Q: What does sX-LDA give for orthorhombic Pb4BaS5 (Immm) (on the lattice of BaPb4Se5)?
A: The calculated bandgap is 1.45 eV.

Q: What does LDA give for tetragonal Sn3MgO4 (P4mm)?
A: The calculated bandgap is 1.16 eV.

Q: What does r²SCAN give for tetragonal Al3Rh3PtCo (P4mm)?
A: The calculated bandgap is 0.00 eV.

Q: What does GGA-PBEsol give for bismite (bismuth oxide) (+1% uniaxial strain along [100])?
A: The calculated bandgap is 2.06 eV.
In the lab, unstrained Bi2O3 (α, monoclinic, P21/c) shows a band gap of 2.85 eV.